Calculated properties

We ran SevenNet-l3i5 (machine-learned potential) on a V$_{Br}^{0}$ center in rocksalt NaBr (Na-rich limit, 32-atom supercell) and found that its formation energy is -1.1 eV. When a V$_{Ti}^{0}$ center in TaTiCN in P4/mmm, No. 123 (32-atom supercell, referenced to the pure elements) is calculated with PET-OMat-S (machine-learned potential), the formation energy is 3.9 eV. When a neutral Nb vacancy in K2TaNbO6 in Fm-3m (40-atom cell, from the pure elements) is calculated with GGA-PBEsol, the formation energy is 17.6 eV. When a Ga$_{P}^{0}$ center (site 3 of 6) in Ga$_5$BP$_6$ in P3m1, No. 156 (36-atom supercell, referenced to the pure elements) is calculated with r²SCAN (remark: doubtful), the formation energy is 2.7 eV. When a Hf$_{Ge}^{0}$ center (site 2 of 2) in ordered Hf$_{0.5}$Zr$_{0.5}$GeO$_4$ in I$\bar{4}$, No. 82 (24-atom supercell, referenced to the pure elements) is calculated with MACE-MPA-0 (machine-learned potential), the formation energy is -5.0 eV. We ran GGA-PBE on a neutral Ga-on-As antisite in InGa3P3As in P3m1 (32-atom cell, from the pure elements) (remark: doubtful) and found that its formation energy is 1.6 eV. When a V$_{Si}^{0}$ center in YRu$_2$Si$_2$ in I4/mmm, No. 139 (25-atom supercell, referenced to the pure elements) is calculated with r²SCAN, the formation energy is 4.9 eV. We ran GGA-PBE on an Ag$_{i}^{0}$ center in AgGaSbCl in R3m, No. 160 (28-atom supercell, referenced to the pure elements) and found that its formation energy is 1.1 eV. We ran PET-OMat-S (machine-learned potential) on a V$_{C}^{0}$ center (next to 1 Hf and 5 Zr) in ordered Hf$_{0.5}$Zr$_{0.5}$C in P4/nmm, No. 129 (32-atom supercell, referenced to the pure elements) and found that its formation energy is 1.3 eV. We ran MS2 on a Ru$_{Ir}^{0}$ center (next to 7 Al and 1 Ru) in MoRu$_2$Ir$_2$Al$_4$ in P3m1, No. 156 (36-atom supercell, referenced to the pure elements) (remark: doubtful: it includes the strain energy of another functional's geometry) and found that its formation energy is 1.1 eV. We ran GGA-PBEsol on a V$_{N}^{0}$ center (site 5 of 8) in ordered Ge$_{2.5}$Sn$_{0.5}$N$_4$ in Pm, No. 6 (28-atom supercell, referenced to the pure elements) (remark: doubtful: it includes the strain energy of another functional's geometry) and found that its formation energy is 0.9 eV. We ran LDA on a V$_{P}^{0}$ center (site 2 of 2) in Al$_6$P$_5$N in P31m, No. 157 (36-atom supercell, referenced to the pure elements) (remark: doubtful: it includes the strain energy of another functional's geometry) and found that its formation energy is 4.0 eV.